DFT results

Q: What does DFT (PBEsol) give for VCoSi (Pnma)?
A: The density of states within about 0.4 eV of the Fermi level is 0.766 states/eV per atom.

Q: What does rev-vdW-DF2 give for a free-standing 2D crystal of cadmium iodide (P-3m1) (4 layers)?
A: The electron affinity is 4.26 eV.

Task: estimate the DFT (PBEsol) result for the (010) facet of Ag5BaZn2 (Immm) (7.6 Å film).
Answer: calculated band gap 0.00 eV

Q: What does r2SCAN+D3(BJ)-ATM give for the Sb_Sn defect (site 1 of 2) in Br6LiNaSn2 (R3) (1 in 6)?
A: The net spin moment of the cell is 1 μB and the largest spin moment on one atom is 0.435 μB.

Task: estimate the MS0 result for Cu2HgSiS2Te2 (Fmm2) (remark: doubtful: it includes the strain energy of another functional's geometry).
Answer: formation energy -0.21 eV per atom

Task: estimate the HSE06 hybrid DFT result for the Mg_Al defect in B8 aluminum arsenide (1 in 18).
Answer: density of states within about 0.4 eV of the Fermi level 0.226 states/eV per atom

Task: estimate the r2SCAN meta-GGA result for the neutral v_Zn defect (site 2 of 6) in ordered Cd0.25Zn0.75O (Pm) (32-atom cell, from the pure elements).
Answer: formation energy 5.90 eV

Task: estimate the PET-OMat-S (machine-learned potential) result for the Mg_Ti defect (10-fold site) in Co5Ti3 (Cmmm) (1 in 12).
Answer: substitution energy 1.51 eV

Q: What does HSE06 hybrid DFT give for ordered MoSe0.5Te1.5 (P2/m) (remark: doubtful: it includes the strain energy of another functional's geometry)?
A: The formation energy is -0.42 eV per atom.

Q: What does vdW-DF2 give for Ga3In9SbSe11 (P3) (far pair) (remark: doubtful: it includes the strain energy of another functional's geometry)?
A: The interaction energy of the pair (negative for attraction) is -0.184 eV.

Task: estimate the optB88-vdW result for AsP2Sb3Sc6 (C2/m) (remark: doubtful: it includes the strain energy of another functional's geometry).
Answer: energy of mixing from Sc2AsSb and Sc2PSb in the R-3m structure 2.006 meV/atom

Task: estimate the r2SCAN meta-GGA result for the Al_Cd defect (site 1 of 3) in ordered CdS0.75Se0.25 (Pmn21) (1 in 16).
Answer: lattice constant a 8.387 Å, lattice constant b 7.251 Å, lattice constant c 6.868 Å, mean distance from the doped site to its 4 nearest neighbours 2.331 Å and change in volume per atom -0.433 %